Task: estimate the HSE06 on r2SCAN geometries result for a Zn atom (bonded to 4 O; 3.26 Å from the defect) at an O vacancy (charge 0; the missing O was bonded to 2 In, 1 Ga and 1 Zn; nearest metals Ga at 2.0 Å, Zn at 2.5 Å, In at 2.6 Å, In at 2.9 Å and Zn at 3.3 Å) in underdense amorphous InGaZnO4 of density 4.75 g/cm³ (remark: such values missed their lab check; a learned potential made the glass).
Answer: C_Q (e²qQ/h) of ⁶⁷Zn 22.1 MHz

Q: What does optB88-vdW//rev-vdW-DF2 give for the reaction Ru(EtCp)* → Ru* + (EtCp)* on Ru/Si-terminated CsCl-type RuSi(110) (remark: the same calculation in rev-vdW-DF2 missed its lab check)?
A: The E_a from the adsorbed reactant is 2.25 eV.